hexagonal LiHg₃ (P6₃/mmc), neutral lithium antisite on the mercury site (Li_Hg), lithium-rich, 24 atoms/cell | r2SCAN+SOC (remark: doubtful: it includes the strain energy of another functional's geometry) | energy of formation: -0.68 eV
GeSi2O6 (C2), neutral Ge-on-Si antisite, 36-atom cell, from the pure elements | SevenNet-0 (machine-learned potential) | energy of formation: 3.56 eV
β-Si3N4 (P63/m), neutral Si vacancy, 28-atom cell, N-rich | PBE+D3 (remark: doubtful: it includes the strain energy of another functional's geometry) | energy of formation: 8.30 eV
orthorhombic Ge₃SiO₈ (Cmmm), neutral silicon antisite on the germanium site (Si_Ge) (site 1 of 2), 24-atom supercell, referenced to the pure elements | revPBE+D3(BJ) (remark: doubtful: it includes the strain energy of another functional's geometry) | energy of formation: -3.00 eV
GeSi3 (R3), neutral Si vacancy (site 3 of 5), 24-atom cell, Si-rich | DFT (PBE) | energy of formation: 3.44 eV
tetragonal Zn₂SSe (P4̄m2), neutral zinc antisite on the sulfur site (Zn_S), 32-atom supercell, referenced to the pure elements | DFT (PBE) | energy of formation: 4.44 eV
half-Heusler PtScSb (F4̄3m), neutral platinum antisite on the scandium site (Pt_Sc), 24-atom supercell, referenced to the pure elements | SevenNet-0 (machine-learned potential) | energy of formation: 3.23 eV
Be2ZnCd3Te6 (P1), neutral Te vacancy (site 4 of 6), 36-atom cell, from the pure elements | DFT (r2SCAN) | energy of formation: 3.02 eV
Sb2Se3 (Pnma), neutral O interstitial, 40-atom cell, Sb-rich | PBE+D3(BJ) | energy of formation: -0.01 eV
tungstenite (tungsten disulfide) (P6₃/mmc), neutral tungsten monovacancy (V_W), tungsten-rich, 24 atoms/cell | vdW-DF-cx (remark: doubtful: it includes the strain energy of another functional's geometry) | energy of formation: 6.32 eV
WMoP2Cl2 (P3m1), neutral W vacancy, 24-atom cell, from the pure elements | PBE+D3(BJ) | energy of formation: 2.13 eV
TiSi (Cmmm), neutral Si-on-Ti antisite, 32-atom cell, Ti-rich | BLYP (remark: doubtful: it includes the strain energy of another functional's geometry) | energy of formation: 2.30 eV
trigonal Ge₃C (P3m1), neutral hydrogen interstitial defect (Hᵢ), carbon-rich, 36 atoms/cell | PET-OMAD-S (machine-learned potential) | energy of formation: 0.16 eV
orthorhombic Ir₃RhO₈ (Cmmm), neutral rhodium antisite on the iridium site (Rh_Ir) (site 2 of 2), 24-atom supercell, referenced to the pure elements | DFT (PBEsol) (remark: doubtful: it includes the strain energy of another functional's geometry) | energy of formation: -0.25 eV
monoclinic Sn₂Ge₂SSe₃ (Pm), neutral selenium monovacancy (V_Se) (site 4 of 6), 32-atom supercell, referenced to the pure elements | r2SCAN+rVV10 | energy of formation: 2.38 eV
graphite (carbon) (P6₃/mmc), neutral vacancy (V_C) (site 2 of 2), in-plane strain: +3% biaxial, plane: (0001), cell size: 48 atoms, μi = μi(pure element) | SCC-DFTB+LJ (tight binding) (remark: doubtful: it includes the strain energy of another functional's geometry) | energy of formation: 8.30 eV
monoclinic Sn₄SSeTe₂ (P2/m), neutral sulfur antisite on the tellurium site (S_Te) (site 1 of 2), 32-atom supercell, -1.5% in-plane biaxial strain, (001)-oriented in the ordered crystal's frame, pure-element reservoirs | MACE-MPA-0 (machine-learned potential) | energy of formation: -0.13 eV
trigonal Zn₃MgO₄ (P3m1), neutral oxygen monovacancy (V_O) (site 4 of 8), 48-atom supercell, referenced to the pure elements | DFT (PBEsol) | energy of formation: 5.39 eV
TiSn2Se6 (P-3m1), neutral Sn-on-Ti antisite, 36-atom cell, from the pure elements | PET-MAD-S 1.6+D3(BJ) (machine-learned potential) | energy of formation: 2.49 eV
tetragonal Pd₂BaPAs (P4/mmm), neutral phosphorus monovacancy (V_P), 30-atom supercell, referenced to the pure elements | DFT (PBEsol) | energy of formation: 1.68 eV
orthorhombic Ti₂ZrPb₃O₉ (Pmm2), neutral oxygen monovacancy (V_O) (site 5 of 6), 30-atom supercell, referenced to the pure elements | DFT (PBE) | energy of formation: 5.19 eV
monoclinic Sb₆Se₂Te₇ (C2/m), neutral antimony monovacancy (V_Sb) (site 2 of 2), 30-atom supercell, referenced to the pure elements | PET-OMat-S+D3(BJ) (machine-learned potential) | energy of formation: 1.33 eV
hexagonal beryllium selenide (P6₃mc), neutral beryllium interstitial (Beᵢ), in-plane strain: -3% biaxial, plane: (0001), cell size: 36 atoms, μ_Se at the Se-rich limit | optB88-vdW (remark: doubtful: it includes the strain energy of another functional's geometry) | energy of formation: 6.69 eV
rhombohedral AlGaAsSb (R3m), neutral antimony monovacancy (V_Sb), 28-atom supercell, referenced to the pure elements | DFT (PBEsol) | energy of formation: 2.43 eV
Mo2GaC MAX phase (P63/mmc), neutral C vacancy, 32-atom cell, from the pure elements | DFT (PBEsol) | energy of formation: 0.22 eV
trigonal AlGaCu₂O₄ (P3̄m1), neutral gallium monovacancy (V_Ga), 32-atom supercell, referenced to the pure elements | DFT (PBE) | energy of formation: 6.32 eV
trigonal Mo₂S₂SeTe (P3m1), neutral selenium monovacancy (V_Se) (site 2 of 2), 36-atom supercell, referenced to the pure elements | vdW-DF2 (remark: doubtful: it includes the strain energy of another functional's geometry) | energy of formation: 1.77 eV
orthorhombic GeSi₃O₈ (Cmmm), neutral oxygen interstitial (Oᵢ), 24-atom supercell, referenced to the pure elements | DFT (PBE) (remark: doubtful: it includes the strain energy of another functional's geometry) | energy of formation: 5.00 eV
CoRuAl2 (Fm-3m), neutral Al-on-Co antisite, 32-atom cell, from the pure elements | SevenNet-l3i5 (machine-learned potential) | energy of formation: 0.74 eV
hexagonal AlBaGe (P6̄m2), neutral germanium monovacancy (V_Ge), 24-atom supercell, referenced to the pure elements | PET-OMat-S (machine-learned potential) | energy of formation: 2.25 eV
rhombohedral Ti₂N₂ClBr (R3m), neutral titanium monovacancy (V_Ti) (site 2 of 2), 24-atom supercell, referenced to the pure elements | PBE+D3(BJ) | energy of formation: 10.38 eV
rhombohedral CuGaInO₄ (R3m), neutral indium monovacancy (V_In), 28-atom supercell, referenced to the pure elements | MACE-MPA-0 (machine-learned potential) | energy of formation: 5.53 eV